DFT results

crystal	space group	theory	theoretical electronic gap between occupied and empty levels [eV]
Cs<sub>2</sub>PdBr<sub>4</sub>	P4/mmm, no. 123	SCAN	1.798